ZnAl2 (P-3m1); DFT (PBE); density of states within about 0.4 eV of the Fermi level: 0.379 states/eV per atom
SrZn2Sb2 (P-3m1); DFT (PBEsol); density of states within about 0.4 eV of the Fermi level: 0.063 states/eV per atom
Al6NbTa (C2/m), Sn atom occupying an Al lattice site (site 3 of 7), 8.33% Sn substitution; DFT (PBE); density of states within about 0.4 eV of the Fermi level: 0.247 states/eV per atom
LaRh3B (Pm-3m), P substituting for B, 1 in 8; AM05 (remark: doubtful); density of states within about 0.4 eV of the Fermi level: 0.470 states/eV per atom
Sn2GeCSi8 (Cm); DFT (r2SCAN); density of states within about 0.4 eV of the Fermi level: 0.079 states/eV per atom; energy of mixing from SnGeSi4 and SnCSi4 in the Cm structure: 24.74 meV/atom
InAlNSb (R3m), O substituting for N, 1 in 7; DFT (PBE) (remark: doubtful); density of states within about 0.4 eV of the Fermi level: 0.273 states/eV per atom
AlNiCo2 (I4/mmm), Cd atom occupying an Al lattice site, 11.1% Cd substitution; vdW-DF-cx; density of states within about 0.4 eV of the Fermi level: 1.219 states/eV per atom; spin polarisation near the Fermi level: -60.48 %; net spin moment of the cell: 26.63 μB; largest spin moment on one atom: 1.275 μB
Hf2SSe2Te (P3m1); PBE+D3(BJ) (remark: doubtful); density of states within about 0.4 eV of the Fermi level: 0.180 states/eV per atom